{"compound": "tetragonal Ga2N4SiZn(1 0 3) surface", "space_group": "I-4", "method": "r2SCAN meta-GGA", "remark": "may be polar", "specific surface energy [J m-2]": 2.6}
{"compound": "monoclinic PoTe(1 1 0) surface", "space_group": "P2", "method": "r2SCAN+rVV10", "specific surface energy [J m-2]": 0.3}
{"compound": "wurtzite manganese mononitride(0001) surface", "method": "r2SCAN meta-GGA", "specific surface energy [J m-2]": 1.2}
{"compound": "NaGaGeAs2", "space_group": "R3m", "system": "(11-20) surface", "method": "r2SCAN+rVV10", "specific surface energy [J m-2]": 1.0}
{"compound": "hexagonal ordered W0.5Mo0.5Te2(10-12) surface", "space_group": "P-6m2", "method": "r2SCAN+rVV10", "remark": "may be polar", "specific surface energy [J m-2]": 0.9}
{"compound": "monoclinic ordered CaTa0.5Nb0.5N2(1 1 1) surface", "space_group": "P2/m", "method": "r2SCAN meta-GGA", "specific surface energy [J m-2]": 1.0}
{"compound": "tetragonal ordered Mg0.25Hg0.25Cd0.5Se(1 0 1) surface", "space_group": "I-42m", "method": "r2SCAN+rVV10", "specific surface energy [J m-2]": 0.6}
{"compound": "triclinic ordered Hf0.875Zr0.125O2(1 -3 1) surface", "space_group": "P-1", "method": "r2SCAN meta-GGA", "specific surface energy [J m-2]": 1.4}
{"compound": "tetragonal vanadium monoboride (VB)", "space_group": "I4_1/amd", "system": "(1 1 6) surface plane", "method": "r2SCAN meta-GGA", "specific surface energy [J m-2]": 3.9}
{"compound": "tetragonal ordered Ti2NbGa0.5Al0.5H(1 0 1) surface", "space_group": "I4/mmm", "method": "GGA-PBEsol", "specific surface energy [J m-2]": 2.1}
{"compound": "Ag3In8Ga", "space_group": "C2", "system": "(11-1) surface", "method": "r2SCAN meta-GGA", "specific surface energy [J m-2]": 0.6}
{"compound": "monoclinic NiPd3Si4(0 1 2) surface", "space_group": "P2_1/m", "system": "no spin", "method": "r2SCAN meta-GGA", "specific surface energy [J m-2]": 1.3}
{"compound": "monoclinic AcO3Tl(0 0 1) surface", "space_group": "P2_1/m", "method": "r2SCAN meta-GGA", "specific surface energy [J m-2]": 0.7}
{"compound": "trigonal ordered CdTe0.75S0.25(10-10) surface", "space_group": "P3m1", "method": "r2SCAN meta-GGA", "specific surface energy [J m-2]": 0.2}
{"compound": "Cu2In3Sn", "space_group": "Fmm2", "system": "(110) surface", "method": "r2SCAN meta-GGA", "specific surface energy [J m-2]": 0.6}
{"compound": "Al2CS", "space_group": "I-42d", "system": "(101) surface", "method": "r2SCAN meta-GGA", "remark": "may be polar", "specific surface energy [J m-2]": 1.8}